DFT results

| compound | symmetry | system | functional | remark | result |
|---|---|---|---|---|---|
| LaAuZn | Pnma, No. 62 | - | DFT-PBEsol | - | volume 21.9 Å³/atom |
| YRhC | P42/mmc | on the lattice of YCoC | r2SCAN+rVV10 | - | density of states within about 0.2 eV of the Fermi energy 0.442 states/eV per atom |
| Mn₅Pt | P6̄2m, No. 189 | - | DFT-r2SCAN | - | volume 11.2 Å³/atom |
| WFe₂Ni | P4/mmm, No. 123 | - | DFT-PBEsol | - | E_form -0.04 eV/atom |
| marcasite-type ruthenium dinitride | - | - | DFT-HSE06 | - | density of states within about 0.2 eV of the Fermi energy 0.203 states/eV per atom |
| In₆GaAs₇ | R3, No. 146 | - | GAM | - | volume 30.0 Å³/atom |
| AgAlO2 | P63/mmc | -1.2% biaxial strain in the (11-20) plane | HSE06+BSE | - | 50th-percentile optical transition energy 5.485 eV |
| V3MoAl2C2 | P3m1 | - | DFT-PBEsol | - | volume 12.1 Å³/atom |
| La4Ge2SSe | Cmmm | at 2 GPa | DFT-r2SCAN | - | calculated bandgap energy 0.00 eV |
| ordered HgSn₀.₅Si₀.₅P₂ | Aem2, No. 39 | - | DFT-PBEsol | - | volume 23.0 Å³/atom |
| C₁₁H₁₃ClN₂O | P1̄, No. 2 | +1.5% uniaxial strain along [100], other dimensions held | rVV10 | doubtful: the cell isn't fully relaxed | CBM effective mass 5.00 m_0 |
| Ga₄NPSb₂ | R3m, No. 160 | - | BLYP | - | calculated bandgap energy 0.00 eV |